DFT results

Within DFT-PBEsol, the band of the N-C stretch of CH3 bonded to N (mixed with the N-C stretch of CH2 bonded to C and N; the higher in wavenumber of 2 such; one mode per cell) at the reacting site before the step O-H* + O-Hf(NEtMe)3* → (O)2Hf(NEtMe)2* + HNEtMe (earlier: Hf(NEtMe)4 binds at O-H and loses NEtMe as HNEtMe) on amorphous SiO2 with 4.1 OH per nm² (1.5 nm² cell) (remark: such values missed their lab check in r2SCAN+rVV10; one small patch, and a learned potential made the glass) is found to have a vibrational frequency in the harmonic approximation of 1132 cm⁻¹.